Nb₄N₃ (space group I4/mmm, No. 139), one B atom captured by the Nb monovacancy, energetically most favorable Nb site, B adjacent to 5 Nb
functional: r²SCAN
shortest B-Nb distance: 2.21 Å
distance of B from the nearest ideal Nb site (a vacated one): 1.92 Å